Computed values

an isolated pair of neutral Cu and Se atoms (lowest electronic state found, positive if the Se end is positive) was studied in scalar-relativistic r²SCAN, where its dipole moment at R = 2 Å equals -3.32 D.
gaseous Pt(cyclo[CH2CH2CHCHCH2CHCHCH])(CH3)2 was studied in ωB97X-D3(BJ), where its permanent electric dipole moment (μ) equals 3.62 D.
Within PBE0-D3(BJ), gaseous CHCCHCCCHCHO is found to have a μ_D of 4.04 D, an energy of the highest occupied molecular orbital (HOMO) of -7.32 eV, a theoretical HOMO-LUMO gap of 4.09 eV, an E_ZPE of 211.8 kJ/mol and a standard molar entropy S°_m(298 K) of 369 J/(mol K).
gaseous MoF5(OH) was studied in PBE0-D3(BJ), where its molecular dipole equals 3.02 D, its HOMO eigenvalue equals -11.43 eV, its theoretical HOMO–LUMO gap equals 6.45 eV, its vibrational zero-point energy equals 66.7 kJ/mol, its absolute entropy at 298 K (standard state) equals 383 J/(mol K) and its harmonic vibrational frequency of the most intense IR band equals 731 cm-1.
Within ωB97M-V without VV10//ωB97X-D3(BJ), gaseous Hf(NMe2)3(OH) (name: tris(dimethylamido)(hydroxo)hafnium) is found to have a magnitude of the dipole moment of 0.48 D.
Within ωB97X-D3(BJ), gaseous V(SiH2Cl)Cl3 is found to have a permanent electric dipole moment (μ) of 0.35 D.
a two-atom system of uncharged Be and Pt in free space (positive sign corresponds to δ+ on Pt, lowest electronic state obtained) was studied in scalar-relativistic r²SCAN, where its dipole moment at R = 0.15 Å equals -0.07 D, its dipole moment at R = 0.2 Å equals -0.12 D, its dipole moment at R = 0.25 Å equals -0.24 D, its dipole moment at R = 0.3 Å equals -2.52 D, its dipole moment at R = 0.35 Å equals -2.85 D and its dipole moment at R = 0.4 Å equals -2.86 D.
gaseous NH2F was studied in PBE0-D3(BJ), where its molecular dipole equals 2.22 D, its HOMO eigenvalue equals -8.16 eV, its theoretical HOMO–LUMO gap equals 7.85 eV, its vibrational zero-point energy equals 73.1 kJ/mol, its absolute entropy at 298 K (standard state) equals 230 J/(mol K) and its harmonic vibrational frequency of the most intense IR band equals 1253 cm-1.
Within ωB97M-V without VV10//ωB97X-D3(BJ), gaseous Al(NEt2) (name: (diethylamido)aluminium) is found to have a magnitude of the dipole moment of 1.42 D.
Within ωB97M-V without VV10//ωB97X-D3(BJ), gaseous SiCpMe (name: (cyclopentadienyl)(methyl)silicon) is found to have a magnitude of the dipole moment of 0.94 D.
Within ωB97M-V without VV10//ωB97X-D3(BJ), gaseous C2F (name: fluoroethynyl radical) is found to have a magnitude of the dipole moment of 2.50 D.
Within PBE0-D3(BJ), gaseous Hf(NMe2)(OiPr)3 is found to have a molecular dipole of 0.58 D, a HOMO eigenvalue of -5.96 eV, a theoretical HOMO–LUMO gap of 5.70 eV, a vibrational zero-point energy of 983.3 kJ/mol, an absolute entropy at 298 K (standard state) of 712 J/(mol K) and a harmonic vibrational frequency of the most intense IR band of 1202 cm-1.
an isolated pair of neutral Mn and I atoms (lowest electronic state found, positive if the I end is positive) was studied in scalar-relativistic r²SCAN, where its dipole moment at R = 0.7 Å equals -1.29 D, its dipole moment at R = 0.8 Å equals -3.37 D, its dipole moment at R = 0.9 Å equals -1.45 D, its dipole moment at R = 1 Å equals -0.20 D, its dipole moment at R = 1.1 Å equals -0.08 D and its dipole moment at R = 1.2 Å equals 0.42 D.
gaseous BCl2SiH3 was studied in ωB97X-D3(BJ), where its permanent electric dipole moment (μ) equals 0.51 D.
gaseous SiCl3(OSiMe3) (name: trichloro(trimethylsiloxy)silane) was studied in ωB97M-V without VV10//ωB97X-D3(BJ), where its magnitude of the dipole moment equals 2.42 D.
Within ωB97M-V without VV10//ωB97X-D3(BJ), gaseous InHBr2 (name: dibromohydridoindium) is found to have a magnitude of the dipole moment of 2.13 D.